Computed values

GaAs, selenium replacing arsenic neighboring a missing gallium atom, charge 0, spin 1, about Cs symmetry, nucleus: As with 4 Ga at 2.45 to 2.47 Å, 4.06 Å from the atom with the most spin, mean of 2 alike by DD-PBE0 on HSE06 geometries (remark: the ground state is unsure) => quadrupole coupling constant e²qQ/h of ⁷⁵As 9.76 MHz, N↑ − N↓ in the atom's Voronoi cell 0.043 electrons